Task: estimate the PBEsol result for the band of the Si-O stretch of OH bonded to Hf and Si (one mode per cell) at the reacting site before the step O-HfCl3* + O → O-HfOCl2* + Cl (earlier: HfCl4 binds at O-H and loses Cl as HCl) on α-cristobalite SiO<sub>2</sub>(101) surface with 4.9 single silanol groups per nm² (1.6 nm² cell).
Answer: mean length of the stretching bonds 1.685 Å

Task: estimate the PBEsol result for the band of the antisymmetric Zn-O stretch of O bonded to Hf and two Zn (one mode per cell) at the reacting site after the step O-H* + O-HfCl3* → (O)2HfCl2* + HCl (earlier: HfCl4 binds at O-H and loses Cl as HCl) on a-InGaZnO<sub>4</sub> (6.9 OH/nm²) (1.2 nm² cell) (remark: one small patch, and a learned potential made the glass; the product may have lower forms).
Answer: mean length of the stretching bonds 1.961 Å

Q: What does PBEsol give for the band of the C-C stretch of CH bonded to two C and Ru (mixed with the bend of CH bonded to two C and Ru; the highest in wavenumber of 3 such; 3 modes per cell) at the reacting site after the step RuCp2 → C10H9Ru* + H* (RuCp2 dissociates at a C-H bond of a ring) on Ru(0001) with a (2×2) O adlayer at quarter-monolayer coverage in hcp hollows (1.0 nm² cell) (remark: the product may have lower forms)?
A: The mean length of the stretching bonds is 1.433 Å.

Task: estimate the r²SCAN+rVV10 result for the band of the N-H stretch of weakly hydrogen-bonded NH bonded to Hf and Si (one mode per cell) at the reacting site after the step N-Hf(NH2)(NEtMe)2* + NH3 → N-Hf(NH2)2(NEtMe)* + HNEtMe (earlier: Hf(NEtMe)4 binds at N-H and loses NEtMe as HNEtMe, then NH3 replaces the grafted group's NEtMe with NH2, releasing HNEtMe) on β-Si<sub>3</sub>N<sub>4</sub>(0001) (NH<sub>2</sub>: 6.0 nm⁻², NH: 6.0 nm⁻²) (1.5 nm² cell) (remark: the product may have lower forms).
Answer: mean length of the stretching bonds 1.014 Å, Cartesian force constant between the bond's two atoms (along the bond) 41.4 eV/Å² and hydrogen-bond length from H to N 2.49 Å

Task: estimate the r²SCAN+rVV10 result for the band of the symmetric C-H stretch of CH2 bonded to C and Zn (one mode per cell) at the reacting site after the step O-SiMe3* + ZnEt2 → O-ZnEt* + SiMe3Et (earlier: SiMe3(NMe2) binds at O-H and loses NMe2 as HNMe2) on hydroxylated α-Al2O3(0001), with 15.3 bridging OH per nm² (1.4 nm² cell) (remark: the product may have lower forms).
Answer: mean length of the stretching bonds 1.096 Å and Cartesian force constant between the bond's two atoms (along the bond) 29.2 eV/Å²